Simulation summary

| compound | symmetry | case | theory | remark | ionization energy [eV] |
|---|---|---|---|---|---|
| tetragonal In5AsSb4(100) slab | I-4 | 15.2 Å thick film | r²SCAN+D4 | - | 4.47 |
| monoclinic Cd3Zn2S5(100) slab | C2 | 13.4 Å thick film | DFT-r2SCAN | - | 6.28 |
| Sr2Zn3As2O2 | I4/mmm | (100) surface, 4.1 Å film | vdW-DF-C09 | - | 3.13 |
| orthorhombic K2LiGaAs2(110) slab | Cmce | 4.8 Å thick film | optB88-vdW | - | 3.20 |
| Mg2SiO4 | Fddd | (010) surface, 4.7 Å film | r²SCAN+D3(BJ) | - | 7.52 |
| InAl3PAs3 | P3m1 | (11-20) surface, 10.1 Å film | DFT-HSE06 | - | 5.66 |
| RbKZn2P2 | P-3m1 | (11-20) surface, 10.1 Å film | DFT-PBEsol | - | 3.79 |
| tetragonal Ga5As2Sb3(100) slab | I-4m2 | 8.4 Å thick film | GAM | - | 4.48 |
| rhombohedral Al5As2Sb3(11-20) slab | R3m | 6.3 Å thick film | DFT-HSE06 | - | 5.46 |
| Hf2ZrS4Se2 | - | two-dimensional (2D) nanosheet | HISS | - | 7.13 |
| orthorhombic ZrSnSSe3 | Pmn21 | two-dimensional (2D) nanosheet, 2-layer slab | r²SCAN+D3(BJ) | doubtful | 6.15 |
| orthorhombic Li3BrI2(010) slab | Imm2 | 13.1 Å thick film | DFT-HSE06 | - | 7.39 |